Simulation summary

Ag12Au17 (I-43m), (100) surface plane by r2SCAN => work function 4.66 eV
Co3Pt4Sb (P4/mmm) by r2SCAN => volume 14.4 Å³ per atom
TiTa2AgZnSn2Ge (P4/m) by r2SCAN => formation energy -0.02 eV per atom
TlFeO2 (R-3c) by r2SCAN+U => largest atomic moment 3.67 μB, magnetisation 0.00 T, lead of parallel spins over the best other order -311 meV per magnetic atom
zincblende MnTe by r2SCAN+rVV10 => density 4.91 g/cm³, energy above competing phases 29 meV/atom, cohesive energy 3.52 eV/atom; vs lab value: MnTe (P63/mmc): cohesive energy 585 kJ/mol (heats of formation); MnTe (hexagonal, P63/mmc): density 6 g/cm³ (298 K)
Fe5Co2 (R-3m) by r2SCAN => shear modulus 109 GPa, Young's modulus 276 GPa
SrZrO3 (P63/mmc) by DD-r2SCANH with spin-orbit coupling => excess of the least direct gap over the band gap by DD-r2SCANH 0.20 eV
Cu3ZnTe4 (Cm) by r2SCAN+rVV10 => shear modulus 23 GPa, Young's modulus 60 GPa
Ti7Ge (P222) by r2SCAN => formation energy -0.19 eV per atom
Co5Ga8 (I-43m) by LDA => magnetic moment 0.00 μB per atom
Cr3NiGe4 (R3) by r2SCAN => density 7.52 g/cm³, energy above competing phases 115 meV/atom, cohesive energy 3.80 eV/atom, states at Fermi level 0.37 per eV per atom
NaFeAlH6 (F-43m) by r2SCAN => mass that it can give off as H2 5.41 %
Ba2CuTe3 (Cmcm), spin-restricted by r2SCAN => formation energy -1.40 eV per atom
AlSnO2 (P1) by r2SCAN+rVV10 => magnetic moment 0.00 μB per atom
Cr3Ti5O16 (Cm) by r2SCAN+U => largest atomic moment 1.82 μB, magnetisation 0.29 T, lead of parallel spins over the best other order 7 meV per magnetic atom
KBa2SrCrTiRu2O12 (Cmme) by r2SCAN+U, by a search for non-collinear orders => net moment with spins free to turn 1.89 μB per formula unit
CuMgFeO3 (Cc) by r2SCAN+U => density 4.43 g/cm³
ZnHfRuO6 (P321) by r2SCAN => density 7.18 g/cm³, energy above competing phases 116 meV/atom, cohesive energy 5.40 eV/atom, states at Fermi level 0.31 per eV per atom
BaCdSbCl (P4/nmm) by r2SCAN => density 5.52 g/cm³, energy above competing phases 24 meV/atom, cohesive energy 3.26 eV/atom
PtTi2Te4 (P3) by r2SCAN+rVV10 => volume 27.6 Å³ per atom
In2TaO5 (P-1) by r2SCAN => formation energy -2.31 eV per atom
In2GaAlAs4 (I-4) by r2SCAN => magnetic moment 0.00 μB per atom
hexagonal Mn3Ge, (21-30) surface plane by r2SCAN => surface energy 1.43 J/m²
Be3Al2C3 (R-3m) by r2SCAN+rVV10 => formation energy -0.21 eV per atom